First-principles data

We ran r2SCAN meta-GGA on the Ti-N pair (Ti on Co's site and interstitial N) in cubic Co (space group Fm-3m, No. 225) (3.92 Å pair in a 108-site cell, 1 host atom common to both first shells, N–Co coordination number 6) (remark: not checked against measurements; r2SCAN overstates cobalt's moment) and found that its binding energy (positive if they attract) is 0.020 eV.
When the Ti-N pair (Ti on Al's site and interstitial N) in RuAl (space group Pm-3m) (CsCl type structure, 108-site supercell, 4.51 Å apart, sharing 1 host neighbour, N beside 2 Al and 4 Ru) is calculated with RPBE on rescaled r²SCAN geometries (remark: not checked against measurements), the binding energy (positive if they attract) is -0.001 eV.
We ran PBEsol on rescaled r²SCAN geometries on the Mo-F pair (Mo on Ru's site and F off-centre on a vacant Ru site) in hexagonal Ru (space group P6$_{3}$/mmc, No. 194) (96-site cell, d$_{pair}$ = 3.54 Å, site-to-site distance 4.27 Å, 3 host neighbors in common, CN(F–Ru) = 3) (remark: the same calculation in r2SCAN missed its lab check on indium's pairs in Cu and Ag; may include binding to the vacancy beside F; the interaction reaches far, so further shells and periodic images may matter) and found that its binding energy (positive if they attract) is -0.098 eV.
When single K atom on freestanding monolayer 1H-MoSe$_{2}$ with one Mo and its six coordinating Se atoms removed is calculated with rev-vdW-DF2 on r²SCAN+rVV10 geometries (remark: the same calculation in r2SCAN+rVV10 missed its lab check; the empty opening is metastable), the binding energy (at its deepest site, against the free atom, positive if bound) is 3.38 eV, the energy relative to the free atom (at the transition state for passing through) is -2.54 eV, the energy relative to an adatom on the pristine sheet (at its deepest site) is -2.11 eV and the energy relative to an adatom on the pristine sheet (at the transition state for passing through) is -1.27 eV.